Simulation summary

## Cm$_{2}$Sn$_{2}$O$_{7}$ (space group Fd$\bar{3}$m)
DFT (r2SCAN) results
energy above the convex hull: 0.0 meV/atom
E$_{coh}$: 5.79 eV atom⁻¹
crystal density: 9.46 g/cm^3
M$_{tot}$: 0.00 μB per formula unit
formation enthalpy with spin-orbit coupling: -2.687 eV atom⁻¹